- TS2 for the aqueous H2O2 oxidation of the Ga-As bond in the Ga(OH)2(H2O)-AsH2 cluster model of GaAs, 6 further explicit waters, etchant at 1 mol/L, multistep oxidation; at this point: As-O forms, Ga-As breaks, O-O breaks and H transfer: B3LYP-D4/C-PCM interatomic distance r(Ga-As) for the bond to the departing group 2.587 Å, imaginary frequency magnitude 500 cm^-1
- RuCl2(CO)3* + Al* → RuCl(CO)3* + AlCl* step on Al-terminated RuAl(100) bearing an Al precoverage of 14.9 atoms per nm², slab cell with a surface area of 1.61 nm²: r²SCAN+rVV10//rev-vdW-DF2 (remark: the same calculation in rev-vdW-DF2 missed its lab check on clean surfaces' barriers; the surface itself rearranges; the layer is metastable; no saddle was found on the path; the clean surface's cell may differ in width) highest energy along the proposed pathway minus the clean-surface value, both relative to the gas phase -0.69 eV
- isolated Ni(ads) at step B (triangular microfacet) of Au(111): transition-state theory on r²SCAN+rVV10 (remark: this method missed its lab check on barriers; the adatom is metastable, as it's lower once it enters or rearranges the surface; the prefactor is assumed, and may be tenfold off) frequency per pathway of exchange descent at the step edge at 25 °C 2.5e+10 s⁻¹, frequency per pathway of exchange descent at the step edge at 100 °C 5.8e+10 s⁻¹
- isolated Mn(ads) at step B (triangular microfacet) of Mg(0001): transition-state theory on r²SCAN+rVV10 (remark: this method missed its lab check on barriers; only a scale, as the barrier is under 3 kT) per-path rate constant for adatom hopping on the terrace at 25 °C 4.9e+11 s⁻¹, per-path rate constant for adatom hopping on the terrace at 100 °C 5.7e+11 s⁻¹, per-path rate constant for adatom hopping on the terrace at 250 °C 6.8e+11 s⁻¹, per-path rate constant for adatom hopping on the terrace at 400 °C 7.4e+11 s⁻¹
- initially bare Si0.5Ge0.5(100), with buckled dimers (p(2×2)), after adsorbing 9.8 O per nm², 1.23 nm² cell: RPBE//r²SCAN+rVV10 (remark: a rebuilt layer, which a real surface needn't reach; one random arrangement of the alloy; r2SCAN+rVV10 missed its lab check on level shifts) E_vac(modified) − E_vac(unmodified), each relative to the potential deep in the slab -0.57 eV
- oxygen vacancy with an added nitrogen atom near the interface of monoclinic HfO2(001) deposited on amorphous SiO2, 0.5 Å from interface 2, on the monoclinic HfO2 side: r2SCAN (remark: one site in one model; includes a wider rearrangement of the stack; not checked against measurements) passivation reaction energy (negative if exothermic) exchanging atoms with N2 molecules (Fermi level at mid-gap of monoclinic HfO2) -1.59 eV, passivation reaction energy (negative if exothermic) from NH3, releasing 3/2 H2 (Fermi level at mid-gap of monoclinic HfO2) -0.60 eV
- polar orthorhombic (Pca21) HfO2 with Ca on 3.12% of the cation sites, compensating vacancies on 1.56% of the O sites and uncompensated vacancies on 1.56% of the O sites, stress-free, one quasi-random Hf31CaO62 cell: r2SCAN (remark: not checked against measurements) mean static relative permittivity at constant strain 21.6, ε∞ (mean) 4.81, static dielectric tensor component ε11 at fixed strain, with 1 along the long axis a 19.1, static dielectric tensor component ε22 at constant strain 23.1, ε33^S (static, polar axis c) 22.6
- non-crystalline GeSe, reaction Ge-Ge + H2O → Ge-OH + H-Ge of one molecule with one Ge-Ge bond, scission of a representative 2.5 Å Ge–Ge bond, attacked end attached to 2 Se and 2 Ge, leaving end to 2 Se and 2 Ge at 92°, 99° and 144° relative to the scissile bond: rev-vdW-DF2 on r²SCAN+rVV10 geometries (remark: the same calculation in r2SCAN+rVV10 missed its lab check on reaction energies; a learned potential made the glass) reaction energy relative to the gas-phase molecule and the pristine glass (negative = exothermic) 0.80 eV
- monoclinic HfO2 (P21/c), C on O's site next to La on Hf's site, on the O site with 3 Hf neighbours at a mean 2.08 Å, net spin 0 μB at charge +3 and 1 μB at charge +2: r2SCAN (remark: it has rearranged away from the named sites; such barriers missed their lab check, and real ones can be far lower) Marcus barrier height for electron trapping at the defect with charge +3 0.21 eV
- the reaction CH3OH* → CH3* + OH* on Ir(100): optB88-vdW//rev-vdW-DF2 (remark: not checked against measurements) reaction energy E_rxn, non-interacting separate adsorbates -0.61 eV
- first transition state in the aqueous cleavage of the Si-Cl bond of Si(SiH3)3-Cl (a cluster model of silicon after a halogen's etch) by HF2⁻, 2 further explicit waters, etchant at 1 mol/L, associative path; at this point: Si-F forms: ωB97M-V/SMD//B3LYP-D4 Si(central)–Cl(leaving) Wiberg index 0.61, IAO atomic charge at the Si centre 0.30 e, q_IAO(leaving Cl) -0.52 e, Wiberg index for the partially formed Si-F bond 0.19
- rock-salt MgO, point defect S_O, charge +3, spin 1/2, about C1 symmetry, nucleus: O with 6 Mg at 2.07 to 2.14 Å, 5.51 Å from the atom with the most spin: HSE06 (remark: this charge is never the stable one) ¹⁷O A_iso -1.88 MHz, uniaxial hyperfine constant b of the oxygen-17 nucleus (A∥ = a + 2b) -3.92 MHz, oxygen-17 quadrupole coupling constant (QCC) -0.64 MHz, EFG asymmetry parameter η 0.50, Voronoi atomic spin population ρ 0.022 electrons, Np↑ − Np↓ in the atom's PAW sphere 0.020 electrons
- the fourth transition state in the aqueous cleavage of the Si-O bond of Si(OSiH3)F2-OSiH3 (a cluster model of SiO2) by water, 2 further explicit waters, in pure water, associative path; at this point: Si-O breaks: B3LYP-D4/C-PCM interatomic distance r(Si-O) for the bond to the departing group 2.274 Å, imaginary frequency magnitude 150 cm^-1
- reaction Rh(hfac)(CO)2* → Rh(CO)2* + hfac* on Rh(211) precovered with 5.6 NH per nm², 1.78 nm² cell, hfac: hexafluoroacetylacetonate: harmonic transition-state theory on RPBE//rev-vdW-DF2 (remark: a lower path may have been missed; may be too fast, as any rise to the separated fragments isn't counted; DFT didn't follow the whole path; the reactant is unbound in this method, so this means little) 200 °C forward rate constant, log10(k/s⁻¹) 13.0, 300 °C forward rate constant, log10(k/s⁻¹) 13.1, 400 °C forward rate constant, log10(k/s⁻¹) 13.1
- gaseous BMe(OtBu), name: (tert-butoxo)(methyl)boron: G0W0@ωB97X-D3(BJ)//ωB97X-D3(BJ) (remark: not checked against measurements) EB of occupied level 1 (numbered from the HOMO, degenerate levels grouped) 7.2 eV, EB of occupied level 2 (numbered from the HOMO, degenerate levels grouped) 11.3 eV, EB of occupied level 3 (numbered from the HOMO, degenerate levels grouped) 11.8 eV, EB of occupied level 4 (numbered from the HOMO, degenerate levels grouped) 12.4 eV, EB of occupied level 5 (numbered from the HOMO, degenerate levels grouped) 12.7 eV, EB of occupied level 6 (numbered from the HOMO, degenerate levels grouped) 13.0 eV
- ZnS(110) (B3 structure) with a partially dissociated H2S layer (1:1 with surface Zn, one-third present as SH + H), band of the symmetric Si-C stretch of CH3 bonded to Si (one mode per cell) at the reacting site after the step S-H* + SiMe3(NMe2) → S-SiMe3* + HNMe2, 1.2 nm² per periodic cell: rev-vdW-DF2 (remark: the product may have lower forms) mean internuclear distance r of the bonds taking part in the stretch 1.870 Å